crystal	space group	case	functional	distance between the B-B neighbours that the load stretches most (at 17.5% shear strain) [Å]	distance between the B-B neighbours that the load stretches most (at 21% shear strain) [Å]	distance between the B-B neighbours that the load stretches most (at 24.5% shear strain) [Å]	distance between the B-B neighbours that the load stretches most (at 28% shear strain) [Å]	distance between the B-B neighbours that the load stretches most (at 29.8% shear strain) [Å]	distance between the B-B neighbours that the load stretches most (at 30.6% shear strain) [Å]
TiB2	P6/mmm	AlB2-type structure, in shear on (10-10) along [-12-10], other stresses relaxed	r2SCAN meta-GGA	1.880	1.915	1.956	2.026	2.095	2.144